First-principles data

formula & space group & system & functional & remark & result \\
\hline
HgCdSeS & R3m, no. 160 & hydrogen interstitial & r²SCAN+rVV10 with HSE06 band edges & - & transition level above valence band (+1/0) 0.69 eV; transition level below conduction band (+1/0) 0.01 eV \\
BaCaZnP₂ & Cmc2₁, no. 36 & substitutional lithium on the zinc site & HSE06 hybrid DFT & - & transition level above valence band (0/-1) 0.03 eV; transition level below conduction band (0/-1) 1.17 eV \\
wurtzite zinc oxide & - & substitutional vanadium on the zinc site & r²SCAN with HSE06 band edges & further charges may be stable & transition level above valence band (+3/+2) 1.02 eV; transition level below conduction band (+3/+2) 1.51 eV; transition level above valence band (+2/+1) 1.61 eV; transition level below conduction band (+2/+1) 0.92 eV \\
Ca3Al2Si3O12 & Ia-3d & Al on Ca's site & HSE06 hybrid DFT & - & transition level above valence band (+1/0) 6.04 eV; transition level below conduction band (+1/0) 1.03 eV; transition level above valence band (0/-1) 6.38 eV; transition level below conduction band (0/-1) 0.69 eV \\